Calculated properties

ZnTe [Pmmn], (010) surface, 6.6 Å film by r2SCAN meta-GGA → E_vac − E_VBM 5.49 eV [lab value: ZnTe (cubic): ionisation energy 5.76 eV (298 K, photoelectric threshold)]
MgCdTe2 [#43] by r2SCAN meta-GGA → electron effective mass m* 0.16 m0
ScInAl [#187] by r²SCAN+D3(BJ) → average volume per atom 20.0 Å³ per atom
VBr2I [#63], point defect Se_Br, 1 in every 16 substituted by r²SCAN+D3(BJ) → total magnetization of the cell 15 μB, maximum local spin moment 1.946 μB